First-principles data

Formula, System, Functional, Remark, Adsorption free energy in the harmonic approximation at 200 °C and 10 Pa [eV], Adsorption free energy in the harmonic approximation at 300 °C and 10 Pa [eV], Adsorption free energy in the harmonic approximation at 400 °C and 10 Pa [eV]
N₂H₄ on Ru(101̄1), -, RPBE//rev-vdW-DF2, the same calculation in rev-vdW-DF2 missed its lab check on binding energies, 0.33, 0.59, 0.85
SiCl4 adsorbed on Ni-terminated δ-Ni2Si(100) (axes b < a < c), -, rev-vdW-DF2, this method missed its lab check on binding energies, 0.28, 0.53, 0.76
CO adsorbed on the (111) facet of CoSi₂ with Si as the terminating layer, -, optB88-vdW//rev-vdW-DF2, the same calculation in rev-vdW-DF2 missed its lab check on binding energies, -0.27, -0.03, 0.20
HCHO on Ir(111), -, rev-vdW-DF2, "this method missed its lab check on binding energies; some starts fell apart, so it may be short-lived", 0.26, 0.53, 0.79
NH₃ adsorbed on the Si-terminated (101̄1) surface of hexagonal MoSi₂, -, RPBE//rev-vdW-DF2, the same calculation in rev-vdW-DF2 missed its lab check on binding energies, 0.71, 0.94, 1.17
Al(CH3)I2 adsorbed on Cu(111), -, RPBE//rev-vdW-DF2, the same calculation in rev-vdW-DF2 missed its lab check on binding energies, 0.47, 0.73, 0.99
BHCl₂ on Rh(211), -, r2SCAN+rVV10//rev-vdW-DF2, "the same calculation in rev-vdW-DF2 missed its lab check on binding energies; some starts fell apart, so it may be short-lived; the slab's lower magnetic state isn't used", -1.18, -0.93, -0.67
aluminum amidinate Al(iPr-amd)(C₂H₅)₂ on the CoAl (110) surface terminated by aluminum and cobalt, "iPr-amd: N,N'-diisopropylacetamidinate", rev-vdW-DF2, "this method missed its lab check on binding energies; some starts fell apart, so it may be short-lived", 0.24, 0.60, 0.94
HCHO on the Si/Ti-terminated C54 TiSi₂(131) surface (a < b < c setting), -, RPBE//rev-vdW-DF2, the same calculation in rev-vdW-DF2 missed its lab check on binding energies, -0.34, -0.08, 0.18
C₂H₆* on mixed Ru/Si-terminated RuSi(110) (CsCl structure), -, r2SCAN+rVV10//rev-vdW-DF2, the same calculation in rev-vdW-DF2 missed its lab check on binding energies, 0.67, 0.86, 1.05
SiF₃I adsorbed on the Ni/Si-terminated NiSi(111) surface, -, rev-vdW-DF2, this method missed its lab check on binding energies, 0.83, 1.07, 1.30
"1,3-CHD/W(110)", "chd: 1,3-cyclohexadiene", r2SCAN+rVV10//rev-vdW-DF2, the same calculation in rev-vdW-DF2 missed its lab check on binding energies, -1.89, -1.60, -1.31
HI on Mo(111), -, optB88-vdW//rev-vdW-DF2, the same calculation in rev-vdW-DF2 missed its lab check on binding energies, 0.31, 0.53, 0.75
CoI₂ on Co(0001), -, RPBE//rev-vdW-DF2, the same calculation in rev-vdW-DF2 missed its lab check on binding energies, -1.16, -0.89, -0.62
AlBr₂Cl adsorbed on the (110) facet of Al₃Ta with Al as the terminating layer, -, rev-vdW-DF2, this method missed its lab check on binding energies, -1.07, -0.80, -0.54
CO adsorbed on Al/Ir-terminated IrAl(110), -, RPBE//rev-vdW-DF2, the same calculation in rev-vdW-DF2 missed its lab check on binding energies, -0.68, -0.45, -0.22
surface-bound CO on silicon-terminated tetragonal WSi₂(112), -, rev-vdW-DF2, this method missed its lab check on binding energies, 0.32, 0.56, 0.79
CH₂NH adsorbed on the (110) facet of Mo₅Si₃ with Si as the terminating layer, -, optB88-vdW//rev-vdW-DF2, the same calculation in rev-vdW-DF2 missed its lab check on binding energies, -0.83, -0.55, -0.27
SiF₄ adsorbed on the (110) facet of Mo₃Si with Si as the terminating layer, -, optB88-vdW//rev-vdW-DF2, the same calculation in rev-vdW-DF2 missed its lab check on binding energies, 0.78, 0.99, 1.20
adsorbed AlBrI₂ on the Al-terminated γ-TiAl(110) surface, -, optB88-vdW//rev-vdW-DF2, "the same calculation in rev-vdW-DF2 missed its lab check on binding energies; some starts fell apart, so it may be short-lived", -0.85, -0.58, -0.31
atomic Cl adsorbed on Co/Si-terminated CoSi(100), -, RPBE//rev-vdW-DF2, the same calculation in rev-vdW-DF2 missed its lab check on binding energies, -2.02, -1.81, -1.61
SiBrI₃ bound to the Si-terminated (210) face of TiSi (unit cell with b < c < a), -, r2SCAN+rVV10//rev-vdW-DF2, "the same calculation in rev-vdW-DF2 missed its lab check on binding energies; an adsorbate has partly split; some starts fell apart, so it may be short-lived", -0.89, -0.63, -0.38